Formula	Symmetry	Case	measured	Theory	Remark	Result
WCo2Al	Fm-3m	spins alternating (111) planes	-	DFT-PBE	-	cell volume per atom 12.6 A^3/atom
ordered Cs0.5Li0.5Cl0.5Br0.5	R3m, No. 160	-	-	WC	-	computed direct band gap 4.111 eV
indium trifluoride	R-3c, No. 167	-	band gap 8.2 eV	HSE06@PBE	-	computed direct band gap 6.058 eV
TiTaNbCo9	Amm2	-4.5% uniaxial strain along [001]	-	DFT-PBE	-	longest Ti bond length in the first coordination shell 2.560 Å; mean transverse normal strain 0.665 %
rhombohedral barium metatitanate	-	-	BaTiO3 (tetragonal, P4mm): band gap 3.3 eV	PBEsol0	-	computed bandgap 4.45 eV
Zn5SSe3Te	Imm2	+1.6% biaxial strain in the (001) plane	-	DFT-PBE	doubtful	average high-frequency dielectric constant 7.547; direction-averaged n(0) 2.747
cadmium difluoride	-	sheet	-	hybrid DFT (HSE06)	-	computed bandgap 5.91 eV
FePdB2	Amm2, No. 38	+2.4% biaxial strain in the (001) plane	-	DFT-PBE	-	longest Fe bond length in the first coordination shell 2.289 Å; (001) out-of-plane strain -3.254 %
Pb2OFCl	Cmme, No. 67	-	-	r2SCAN0	-	computed bandgap 4.64 eV
Bi2FeAlO6	R-3, No. 148	-	-	DFT-PBE	doubtful	effective mass of electrons 2.85 m_e
Mg3CdZn2O6	Cm, No. 8	+2% biaxial strain in the (001) plane	-	DFT-PBE	-	lattice parameter along the a axis 12.40 Å; lattice parameter b 3.413 Å; c-axis length 7.749 Å; mass density 4.316 g/cm³; average nearest-neighbor distance 2.019 Å; shortest O–neighbor distance in the first coordination shell 1.969 Å
WMo2S6	Cm, No. 8	-0.75% uniaxial strain along [010]	-	HSE06@PBE	-	computed direct band gap 2.031 eV